In experiments on FeHO5S (Pnma), the ordered moment is 4.55 μB (for Fe, 4.2 K, neutron powder diffraction). With GGA-PBEsol, we obtain for tavorite-type FeHO₅S in C2/c (remark: not the ground state; doubtful: the moment doesn't fit the electron count, so bands are partly filled on this k-mesh) a density of electronic states g(E) within roughly 0.4 eV on either side of the Fermi level of 0.362 states/eV per atom, a degree of spin polarisation around EF of -69.12 % and a max. atomic spin moment ms of 3.858 μB.
Calculations on AsNiTi₂ in P2₁/m with r2SCAN+rVV10 yield an atomic volume of 14.7 A^3/atom.
Calculations on a Br₂Cl₄Rb₂Ti(100) slab in I4/mmm (7.1 Å film) with HISS yield an ionization potential (IP) of 8.09 eV.
Calculations on a Ge₄NiPt₂(112̄0) slab in R3̄m (9.8 Å film) with MACE-MPA-0 (machine-learned potential) yield a specific surface energy of 0.92 J/m^2.
Calculations on the neutral titanium vacancy (V_Ti) in N₃NbTiW in P6̄ (36-atom cell, from the pure elements) with GGA-PBEsol yield a formation energy E_f of 4.97 eV.
With PET-OMAD-S+D3(BJ) (machine-learned potential), we obtain for Be₄C₃N₈Si in C2 a bulk modulus K of 295 GPa.
With r²SCAN, we obtain for AgO₆Pt₃ in Cmmm a calculated bandgap of 0.00 eV.
Calculations on a RhRu₅(112̄0) slab in P6̄m2 (8.1 Å film) with GGA-PBEsol yield a density of electronic states g(E) within roughly 0.2 eV on either side of the Fermi level of 1.469 states/eV per atom.
With HSE, we obtain for an Al₂O₅V(001) slab in Cmcm (14.3 Å film) an ionization potential (IP) of 7.43 eV.
Calculations on MnRhTe in F4̄3m with r2SCAN+SOC yield a magnetization M of 1.36 Bohr magnetons per atom.
Calculations on Ag₂GeSiSr in I4mm with vdW-DF2 (remark: doubtful: it includes the strain energy of another functional's geometry) yield an E_f of -0.18 eV per atom.
Calculations on a N₄ScZr₄(001) slab in I4/m (9.1 Å film) with r2SCAN+SOC (remark: doubtful: it includes the strain energy of another functional's geometry) yield a specific surface energy of 1.56 J/m^2.
With mBEEF, we obtain for the neutral cobalt vacancy (V_Co) in inverse Heusler CoFe₂Si (32-atom cell, from the pure elements) (remark: doubtful: it includes the strain energy of another functional's geometry) a formation energy E_f of 2.15 eV.
Calculations on NTiV in P3m1 with r²SCAN yield an a of 2.911 Å and a c-axis lattice parameter of 4.608 Å.
With GGA-PBEsol, we obtain for Bi substituting for Ga in Ta2GaC MAX phase in P63/mmc (1 in 8) a substitution energy of 2.00 eV.
Calculations on Pb substituting for As (site 4 of 4) in Zr7As4 in P-1 (1 in 16) with GGA-PBEsol yield a substitution energy of 2.61 eV.